Calculated properties

| crystal | space group | system | functional | nucleus-to-nucleus film thickness excluding hydrogen atoms [angstrom] | minimum pair distance r_min (H atoms omitted) [angstrom] |
|---|---|---|---|---|---|
| c-Si(001) | - | 8.2 Å thick hydrogen-passivated film | PBEsol | 6.733 | 2.339 |
| 4H-SiC(101̄0) | - | 8.0 Å thick hydrogen-passivated film | r2SCAN | 7.075 | 1.872 |
| ordered Si₀.₅Ge₀.₅(001) | Pmma | 16.8 Å thick hydrogen-passivated film | PBE | 15.28 | 2.388 |